Crystal	Symmetry	Theory	Remark	Formation energy [eV per atom]	expt.
triclinic RbCdSbBr5Cl	P1, triclinic	rSCAN	doubtful: it includes the strain energy of another functional's geometry	-1.24	-
monoclinic TaNbN	P2_1/m, monoclinic	TM	doubtful: it includes the strain energy of another functional's geometry	-0.90	-
triclinic CuWO4	P-1	PBEsol	not the ground state	-1.62	formation enthalpy -1105 kJ/mol (298 K)
In3GaAs4	Pm-3m	HSE06	-	-0.06	-